Calculated properties

formula & space group & method & formation energy [eV atom⁻¹] \\
\hline
ZrTaNb4N6 & Cm & PET-MAD-S 1.6 (machine-learned potential) & -1.42 \\